Calculated properties

When a 2D sheet of MnCdCl₄ (biaxial strain ε∥ = +3.6%) is calculated with DFT (r2SCAN), the maximum site-projected spin moment is 4.538 Bohr magnetons.
We ran WC on Mn2AuZn (P4/mmm) (remark: not the ground state; doubtful: it includes the strain energy of another functional's geometry) and found that its ΔEf is 0.1 eV atom⁻¹.